{"compound": "Ta3WSi2", "space_group": "C2, #5", "system": "Si-site As (next to 2 Si and 8 Ta), x_As = 12.5%", "method": "RPBE", "DOS near EF (about ±0.4 eV) [states/eV per atom]": 0.636}
{"compound": "MoGeSi", "space_group": "I4mm, #107", "system": "Mo-site W, x_W = 11.1%", "method": "DFT (PBE)", "DOS near EF (about ±0.4 eV) [states/eV per atom]": 0.195}
{"compound": "TiAl4", "space_group": "C2/m", "method": "WC", "DOS near EF (about ±0.4 eV) [states/eV per atom]": 0.603}
{"compound": "VWCo2Si2", "space_group": "Pmc21", "method": "DFT (PBEsol)", "DOS near EF (about ±0.4 eV) [states/eV per atom]": 0.682}
{"compound": "Hf3Ru3As2P", "space_group": "P3, #143", "system": "As-site Si (next to 3 Hf and 6 Ru), substituted fraction x = 1/6", "method": "DFT (PBEsol)", "DOS near EF (about ±0.4 eV) [states/eV per atom]": 0.491}
{"compound": "AlB2-type YB2", "system": "Y-site Hf, substituted fraction x = 1/8", "method": "DFT-LDA", "DOS near EF (about ±0.4 eV) [states/eV per atom]": 0.317}
{"compound": "Ta2TiMoS8", "space_group": "Pmm2", "system": "neutral Mo-on-Ta antisite (site 2 of 2), 24-atom cell", "method": "optB88-vdW", "DOS near EF (about ±0.4 eV) [states/eV per atom]": 0.591}
{"compound": "PbSiGe2", "space_group": "P1", "system": "neutral Pb vacancy (site 2 of 2), 32-atom cell", "method": "DFT (r2SCAN)", "DOS near EF (about ±0.4 eV) [states/eV per atom]": 0.257}
{"compound": "CeIr2Si2", "space_group": "P4/nmm, #129", "system": "neutral vacant Si site (4-fold site), 30-atom simulation cell", "method": "DFT-LDA", "DOS near EF (about ±0.4 eV) [states/eV per atom]": 1.230, "maximum site-projected spin moment [μB]": 0.000}
{"compound": "Hf5NbC2N4", "space_group": "P-3m1", "system": "Zr substituting for Hf (site 1 of 3), 20% Zr", "method": "DFT (r2SCAN)", "DOS near EF (about ±0.4 eV) [states/eV per atom]": 0.284}
{"compound": "ordered ZrGa0.25Al0.75", "space_group": "Pmmm, #47", "method": "DFT (r2SCAN)", "DOS near EF (about ±0.4 eV) [states/eV per atom]": 0.644}
{"compound": "rock-salt GeC", "method": "LAK", "DOS near EF (about ±0.4 eV) [states/eV per atom]": 0.314}